compound  space group  case  theory  remark  result
ordered Hf₀.₇₅Ti₀.₂₅O₂  I4̄2m  -  r2SCANh  -  theoretical widest DOS gap near the Fermi level EF 4.791 eV; theoretical energy gap between occupied and unoccupied states 4.791 eV
LaB₅C  P4mm  P_C defect, on 1 of 4 sublattice sites  DFT-PBE  doubtful  ΔE_sub 2.03 eV
AlTaO₄ (aluminium tantalate)  C2/m  (110)-oriented surface, 3.6 Å thick  DFT (LDA)  -  valence band maximum below the vacuum level 7.65 eV
(101̄0) L11 NiCu surface  R3̄m  5.0 Å thick  PW91  -  electronic density of states near the Fermi level (within about 0.2 eV) 1.045 states/eV per atom; spin polarization near the Fermi level -55.56 %; maximum site-projected spin moment 0.648 Bohr magnetons